First-principles data

Task: estimate the DFT-LDA result for orthorhombic VRhCoPt [#47].
Answer: net moment 0.00 μB per atom

Task: estimate the DFT (PBEsol) result for ZrTa2Fe3 [P4/mmm] (spins ferromagnetic).
Answer: net moment 0.33 μB per atom

Q: What does r2SCAN+rVV10 give for trigonal Mo$_{3}$Co$_{4}$Sn$_{2}$ [#164]?
A: The net moment is 0.81 μB per atom.

Q: What does DFT (PBEsol) give for tetragonal Ti$_{2}$ZrCo$_{3}$ [#123] (constrained to the Hf$_{2}$ZrCo$_{3}$ lattice) (remark: doubtful)?
A: The net moment is 0.36 μB per atom.